Calculated properties

TiV₄AlC₂ (P6̄m2, #187) was studied in r²SCAN+SOC, where its calculated E_g equals 0.0 eV. BaCaCdS3 (Cmcm) was studied in r²SCAN0, where its calculated E_g equals 4.2 eV. Mg₂Ge₂PBi₃ (C2, #5) (strained +6.75% in shear between [001] and [010]) was studied in DFT-HSE06, where its calculated E_g equals 0.2 eV. Ba₅SrO₂Se₄ (C2/m, #12) was studied in DFT-r2SCAN, where its calculated E_g equals 2.3 eV. Within DFT-HSE06, Sc₃VO₆ (R3, #146) (remark: doubtful) is found to have a calculated E_g of 3.0 eV. BaB₂SiS₆ (P1, #1) was studied in DSH, where its calculated E_g equals 4.3 eV. Within DFT-HSE06, Y₃GeTeSe (C2, #5) is found to have a calculated E_g of 0.0 eV. Within LDA (VWN), Sc₂InN₃ (P3̄m1, #164) is found to have a calculated E_g of 0.9 eV.